Within rev-vdW-DF2, a supported In_6 cluster on 1L SnS2 (1T polytype) (most stable structure located, not reacted with the substrate) (remark: the same calculation in r2SCAN+rVV10 missed its lab check; a larger cell may hold a lower, longer shape; rests on an intact structure that is metastable against reacting with the surface) is found to have a cluster binding energy per atom vs. separated adatoms on the surface (positive = bound) of -0.19 eV, a reaction energy for cluster(N) → cluster(N−1) + isolated adatom, all adsorbed of 0.01 eV and an E_b = (E_slab + n E_atom − E_cluster/slab)/n of 2.36 eV.
a cluster of 5 platinum atoms on a bare (10-10)-oriented wurtzite ZnO substrate (most stable structure located, not reacted with the substrate) was studied in r2SCAN+rVV10 (remark: this method missed its lab check; the intact adatom is only metastable), where its cluster binding energy per atom vs. separated adatoms on the surface (positive = bound) equals 1.38 eV.
Within HSE06+D3(BJ)//r2SCAN+rVV10, a 4-atom Sn cluster on monolayer h-BN (lowest form found, unreacted with the surface) (remark: the same calculation in r2SCAN+rVV10 missed its lab check) is found to have a cluster binding energy per atom vs. separated adatoms on the surface (positive = bound) of 1.92 eV, an E_b = (E_slab + n E_atom − E_cluster/slab)/n of 2.51 eV and a reaction energy for dissociation into adsorbed fragments of 2 and 2 atoms of 3.93 eV.
Rh_6/m-WO3(001) (clean surface) (most stable structure located, not reacted with the substrate) was studied in GGA-PBEsol (remark: the same calculation in r2SCAN+rVV10 missed its lab check), where its cluster binding energy per atom vs. separated adatoms on the surface (positive = bound) equals 0.86 eV, its ΔE per atom relative to bulk metal equals 1.89 eV, its E_b = (E_slab + n E_atom − E_cluster/slab)/n equals 4.78 eV, its reaction energy for dissociation into adsorbed fragments of 4 and 2 atoms equals 2.94 eV and its reaction energy for dissociation into adsorbed fragments of 3 and 3 atoms equals 3.13 eV.
Re3 cluster adsorbed on clean MgO(100) (most stable structure located, not reacted with the substrate) was studied in GGA-PBEsol (remark: the same calculation in r2SCAN+rVV10 missed its lab check), where its cluster binding energy per atom vs. separated adatoms on the surface (positive = bound) equals 2.88 eV, its reaction energy for cluster(N) → cluster(N−1) + isolated adatom, all adsorbed equals 4.28 eV, its ΔE per atom relative to bulk metal equals 4.67 eV and its E_b = (E_slab + n E_atom − E_cluster/slab)/n equals 4.12 eV.
Re5 cluster on Ti(0001) (most stable structure located, not reacted with the substrate) was studied in GGA-PBEsol (remark: the same calculation in r2SCAN+rVV10 missed its lab check; includes a change of the slab's own moment; the program warned about an electronic state; the slab's magnetism may be an artefact), where its cluster binding energy per atom vs. separated adatoms on the surface (positive = bound) equals 0.39 eV and its reaction energy for cluster(N) → cluster(N−1) + isolated adatom, all adsorbed equals 0.65 eV.
Re2 cluster on Ta(110) (most stable structure located, not reacted with the substrate) was studied in GGA-PBEsol (remark: the same calculation in r2SCAN+rVV10 missed its lab check), where its cluster binding energy per atom vs. separated adatoms on the surface (positive = bound) equals 0.00 eV, its reaction energy for cluster(N) → cluster(N−1) + isolated adatom, all adsorbed equals -0.01 eV, its ΔE per atom relative to bulk metal equals 1.18 eV and its E_b = (E_slab + n E_atom − E_cluster/slab)/n equals 7.61 eV.
Within GGA-PBEsol, Mg_2 cluster on TiN(111) with O at 100% of the next-layer N sites (most stable structure located, not reacted with the substrate) (remark: the same calculation in r2SCAN+rVV10 missed its lab check; an idealized termination) is found to have a cluster binding energy per atom vs. separated adatoms on the surface (positive = bound) of -0.26 eV, a reaction energy for cluster(N) → cluster(N−1) + isolated adatom, all adsorbed of -0.52 eV, a ΔE per atom relative to bulk metal of -0.65 eV and an E_b = (E_slab + n E_atom − E_cluster/slab)/n of 2.37 eV.
Within RPBE, Mn_5 cluster on uncovered β-Mo2N(001) (most stable structure located, not reacted with the substrate) (remark: the same calculation in r2SCAN+rVV10 missed its lab check; rests on an intact structure that is metastable against reacting with the surface) is found to have a cluster binding energy per atom vs. separated adatoms on the surface (positive = bound) of 0.41 eV, a reaction energy for cluster(N) → cluster(N−1) + isolated adatom, all adsorbed of 0.75 eV, an E_b = (E_slab + n E_atom − E_cluster/slab)/n of 2.67 eV and a reaction energy for dissociation into adsorbed fragments of 3 and 2 atoms of 1.11 eV.
Within HSE06+D3(BJ)//r2SCAN+rVV10, a cluster of 2 gold atoms on hydroxylated monoclinic HfO2(-111) with 2.3 terminal OH per nm² and 2.3 bridging OH per nm² (most stable structure located, not reacted with the substrate) (remark: the same calculation in r2SCAN+rVV10 missed its lab check) is found to have a cluster binding energy per atom vs. separated adatoms on the surface (positive = bound) of 1.24 eV, a reaction energy for cluster(N) → cluster(N−1) + isolated adatom, all adsorbed of 2.49 eV and an E_b = (E_slab + n E_atom − E_cluster/slab)/n of 2.24 eV.
Within RPBE, a 2-atom Ta cluster on bare RuAl(110) (lowest form found, unreacted with the surface) (remark: the same calculation in r2SCAN+rVV10 missed its lab check) is found to have a cluster binding energy per atom vs. separated adatoms on the surface (positive = bound) of -0.29 eV, a reaction energy for cluster(N) → cluster(N−1) + isolated adatom, all adsorbed of -0.59 eV, a ΔE per atom relative to bulk metal of 1.05 eV and an E_b = (E_slab + n E_atom − E_cluster/slab)/n of 6.42 eV.
a 3-atom Ir cluster on W(110), with half a layer of O in threefold hollows (2×1) (lowest form found, including any reaction with the surface) was studied in GGA-PBEsol (remark: the same calculation in r2SCAN+rVV10 missed its lab check; may include a change of the surface itself; it reacts with the surface, and a lower structure may well be missing), where its cluster binding energy per atom vs. separated adatoms on the surface (positive = bound) equals 0.15 eV.